First-principles data

2H-CuAlO2, temperature: 300; Boltzmann equation in r2SCAN; mean lattice thermal conductivity at 300 K by the Boltzmann equation in r2SCAN 63.66 W/(m K); lattice thermal conductivity in its worst direction at 300 K by the Boltzmann equation in r2SCAN 55.82 W/(m K); ratio of the best direction's lattice thermal conductivity to the worst's at 300 K by the Boltzmann equation in r2SCAN 1.42; mean width of the phonons, as a share of their frequency, at 300 K by the Boltzmann equation in r2SCAN 1.27 %; share of the lattice thermal conductivity that is tunnelling between modes at 300 K by the Boltzmann equation in r2SCAN 0.34 % [experiment: CuAlO2 (delafossite, R-3m): thermal conductivity 3.5 W/(m K) (298 K)]
Li2PtAl3O6 (R-3m); r2SCAN; magnetic moment 0.0 μB/atom